At the r²SCAN level, a carbon interstitial ($\mathrm{C_{i}}$) in Au$_{3}$Pd$_{4}$ (R$\bar{3}$m) shows a binding energy (BE) of one additional C atom of -0.22 eV, a lattice volume expansion due to a single carbon interstitial of 7.5 Å^3 and a net cell magnetic moment change ΔM for one added C atom of -3.8 Bohr magnetons.

According to r²SCAN, AgAsK$_{2}$ (Cmcm) has a net magnetization of 0.0 Bohr magnetons per atom.

At the HSE level, BaO$_{5}$Zr$_{2}$ (Pnma) shows a theoretical direct band gap of 5.77 eV, a mass density of 5.35 g/cm3 and a decomposition energy (negative if stable) of 68 meV per atom.

At the r²SCAN+U level, a neutral oxygen vacancy (VO) in NiO$_{4}$Te (P2$_{1}$/c) (μ_O at the O-rich limit) shows a formation energy E$_{f}$ of 2.0 eV.